We ran hybrid DFT (HSE06) on K2Se5 (space group C2/m, no. 12) and found that its computed band gap E_g is 1.6 eV.
We ran hybrid DFT (HSE06) on Nb13LiO33 (space group C2/m, no. 12) (shear strain of +0.75% between the [100] and [010] directions) (remark: doubtful: the cells may differ in a second way, such as a distortion that only some of them made, so their differences needn't come from the stated change) and found that its computed band gap E_g is 3.3 eV.
We ran DFT (r2SCAN) on NiCo4Rh3 (space group Pm, no. 6) (shear strain of +6.75% between the [100] and [010] directions) and found that its computed band gap E_g is 0.0 eV.
When C2H9N4O4As (space group Cc, no. 9) is calculated with rVV10, the computed band gap E_g is 4.5 eV.
When CSe2 (space group P42/mnm) (at 0.5 GPa) is calculated with HSE06+D3, the computed band gap E_g is 3.0 eV.
When L21 Co2FeGe is calculated with WC, the computed band gap E_g is 0.0 eV.
We ran optPBE-vdW on AlNi4Zr5 (space group P4/m, no. 83) (uniaxially strained by +0.8% along [110]) and found that its computed band gap E_g is 0.0 eV.
When Al4CuPt5 (space group P4/mmm, no. 123) (in the Ni5CuAl4 lattice) is calculated with hybrid DFT (HSE06), the computed band gap E_g is 0.0 eV.
When V2SiAs2S2 (space group P-6m2) is calculated with LAK, the computed band gap E_g is 0.0 eV.
When Ag2Ca (space group Imma, no. 74) (-2% isotropic strain within the (001) plane) is calculated with DFT-PBEsol, the computed band gap E_g is 0.0 eV.
When In8N2AsP3Sb2 (space group C2, no. 5) is calculated with LMBJ, the computed band gap E_g is 0.3 eV.
When HfSnS4 (space group P-3m1) is calculated with r²SCAN+rVV10, the computed band gap E_g is 1.4 eV.
We ran HISS on Si2H4O2SSe (space group Pc, no. 7) and found that its computed band gap E_g is 4.9 eV.
We ran DD-r²SCANH on Al2Cd2Se3Te2 (space group P-3m1, no. 164) (in the Mg2Al2Se3Te2 lattice) and found that its computed band gap E_g is 1.9 eV.
We ran GLLB-SC on ordered Sn0.75Ge0.25O2 (space group Immm, no. 71) and found that its computed band gap E_g is 3.2 eV.
When Al4Si2SeS (space group Aem2, no. 39) is calculated with PBE0, the computed band gap E_g is 1.5 eV.
When TmCsS2 (space group P6_3/mmc, no. 194) is calculated with hybrid DFT (HSE06) (remark: doubtful), the computed band gap E_g is 2.9 eV.
We ran PBEsol+DMFT on Cd3V (space group Pm-3m, no. 221) (in the NbCd3 lattice) and found that its computed band gap E_g is 0.0 eV.
When SnFeLa2 (space group Pnma, no. 62) is calculated with DFT-PBEsol, the computed band gap E_g is 0.0 eV.
When C10H4F2O2S (space group Pnma, no. 62) is calculated with HSE06+D3, the computed band gap E_g is 4.5 eV.
We ran TASK on GaMnTaC (space group P-6m2, no. 187) and found that its computed band gap E_g is 0.0 eV.
When AlIn5P4As2 (space group P3m1, no. 156) (+3% (11-20) biaxial strain, out-of-plane dimension fixed) is calculated with hybrid DFT (HSE06), the computed band gap E_g is 0.5 eV.
When CaO2 (space group I4/mmm) (at 12 GPa) is calculated with DD-RSH-CAM, the computed band gap E_g is 6.9 eV.
When TiCo2NiSi5 (space group P3m1) (+0.8% uniaxial strain along [11-20]) is calculated with DFT (r2SCAN), the computed band gap E_g is 0.0 eV.
We ran hybrid DFT (HSE06) on Al4Pd5Lu (space group P4/mmm, no. 123) and found that its computed band gap E_g is 0.0 eV.
When unstrained SnSe (orthorhombic, Pnma) is measured, the band gap is 0.9 eV. We ran hybrid DFT (HSE06) on SnSe (space group I4/m) (-0.8% biaxial strain in the (001) plane) and found that its computed band gap E_g is 1.6 eV.
We ran hybrid DFT (HSE06) on SnGeSc4Se8 (space group R3m, no. 160) and found that its computed band gap E_g is 1.5 eV.
We ran DFT-PBEsol on 1T-VSe2 (space group P-3m1, no. 164) (at 0.5 GPa) and found that its computed band gap E_g is 0.0 eV.
Experiment gives unstrained NiO (Fm-3m) a band gap of 3.55 eV (dip-coated, fired at 400 C). We ran HSEsol on NiO (space group Fm-3m, no. 225) (+0.8% isotropic strain within the (001) plane) (remark: not the ground state) and found that its computed band gap E_g is 2.8 eV.
We ran HSE03 on MoSbF6 (space group R-3, no. 148) and found that its computed band gap E_g is 3.2 eV.
When Al4In2As5Sb (space group P3m1, no. 156) (in the In2Al4P5Sb lattice) is calculated with hybrid DFT (HSE06), the computed band gap E_g is 1.2 eV.
We ran hybrid DFT (HSE06) on gamma-Ni2SiO4 (+3% (001) biaxial strain, out-of-plane dimension fixed) and found that its computed band gap E_g is 4.4 eV.